Simulation summary

Formula, Symmetry, Case, Functional, Result
TaW5Mo6, "Immm, No. 71", "(001)-oriented surface, 13.4-Å-thick slab", r²SCAN, work function 4.66 eV
BaAl4Se7, "Pc, No. 7", "neutral vacancy on the Al sublattice (site 1 of 4), 24-atom supercell", HSE06, calculated widest gap near the Fermi level 1.344 eV; calculated gap between filled and empty levels 1.069 eV; net spin moment of the cell 1 μB; largest spin moment on one atom 0.440 μB